{"compound": "Fe3MnSi4", "space_group": "R3, no. 146", "system": "(0001) in-plane biaxial strain of +1.6%, no out-of-plane cell relaxation", "method": "PBEsol", "remark": "doubtful", "energy relative to the unstrained cell [meV/atom]": 9.350}
{"compound": "ordered SnS0.25Se0.75", "space_group": "C2/m, no. 12", "system": "-2.4% strain along the [001] axis, no transverse cell relaxation", "method": "PBEsol", "energy relative to the unstrained cell [meV/atom]": 5.147, "uniaxial stress, positive in tension [GPa]": -2.508}
{"compound": "AuBaP", "space_group": "P-6m2, no. 187", "system": "under uniaxial strain of +1.5% in the [0001] direction", "method": "SevenNet-0 (machine-learned potential)", "energy relative to the unstrained cell [meV/atom]": 0.970, "uniaxial stress, positive in tension [GPa]": 0.767}
{"compound": "Al4CuScGe2", "space_group": "R-3m, no. 166", "system": "+1.2% shear, axes [0001] and [11-20]", "method": "PET-MAD-S 1.6 (machine-learned potential)", "energy relative to the unstrained cell [meV/atom]": 0.371, "shear stress [GPa]": 0.549}
{"compound": "ScY3O6", "space_group": "R-3, no. 148", "system": "+4.5% strain along the [0001] axis, no transverse cell relaxation", "method": "PBEsol", "energy relative to the unstrained cell [meV/atom]": 16.72, "uniaxial stress, positive in tension [GPa]": 8.711}
{"compound": "MgGaZn2", "space_group": "Pmma, no. 51", "system": "under uniaxial strain of -2% in the [001] direction", "method": "MACE-MPA-0 (machine-learned potential)", "energy relative to the unstrained cell [meV/atom]": 1.013, "uniaxial stress, positive in tension [GPa]": -0.928}
{"compound": "NiFe7", "space_group": "Cmmm, no. 65", "system": "under biaxial strain of +2.4% in the (001) plane", "method": "PET-OMat-S (machine-learned potential)", "energy relative to the unstrained cell [meV/atom]": 10.66, "mean in-plane stress, positive in tension [GPa]": 5.963}
{"compound": "SnPbSeTe", "space_group": "Pmm2, no. 25", "system": "(001) in-plane biaxial strain of +2.4%, no out-of-plane cell relaxation", "method": "SOGGA", "energy relative to the unstrained cell [meV/atom]": 11.69, "mean in-plane stress, positive in tension [GPa]": 2.545}
{"compound": "AlGaTl3Sb5", "space_group": "Imm2, no. 44", "system": "under biaxial strain of +0.8% in the (010) plane", "method": "PET-OMat-S (machine-learned potential)", "energy relative to the unstrained cell [meV/atom]": 0.907, "mean in-plane stress, positive in tension [GPa]": 0.524}
{"compound": "alpha-bismuth ferrite", "system": "under biaxial strain of +1% in the (11-20) plane", "method": "SevenNet-l3i5 (machine-learned potential)", "energy relative to the unstrained cell [meV/atom]": 1.175, "mean in-plane stress, positive in tension [GPa]": 1.438}
{"compound": "ordered Ga0.8Al0.2Sb", "space_group": "Cm, no. 8", "system": "under biaxial strain of +1.6% in the (11-20) plane", "method": "PBEsol", "energy relative to the unstrained cell [meV/atom]": 4.657, "mean in-plane stress, positive in tension [GPa]": 1.663}
{"compound": "AlNi2Mg2", "space_group": "Immm, no. 71", "system": "+4.5% shear, axes [001] and [100]", "method": "EAM (force field)", "remark": "doubtful: it relaxed to a cell whose proportions differ from the given one's by over 8%", "energy relative to the unstrained cell [meV/atom]": 1.588, "shear stress [GPa]": 0.644}